We ran ωB97X-D3(BJ) on gaseous [(CuBr)2]⁺ (doublet, cation of: copper monobromide dimer) and found that its d(Cu–Cu) is 2.723 angstrom and its smallest Cu–Br separation is 2.315 angstrom.